Simulation summary

Q: What does optB88-vdW//rev-vdW-DF2 give for (CH3)3CNH2 adsorbed on the (111) face of iridium with an existing adlayer of 1.9 EtCp/nm² (1.61 nm² surface supercell) (remark: the same calculation in rev-vdW-DF2 missed its lab check on clean surfaces)?
A: The adsorption energy, with more negative values meaning stronger binding is -1.47 eV.

Task: estimate the ωB97M-V//r2SCAN+rVV10 result for Zr(NMe2)4 adsorbed on bare β-Si3N4(0001) (not dissociated, surface concentration 0.67E14 cm-2) (remark: not checked against measurements; partly dissociated, with a bond stretched by over 18%; the surface is metastable, as it has a lower form).
Answer: E_ad (negative values indicate attraction to the surface) -9.43 eV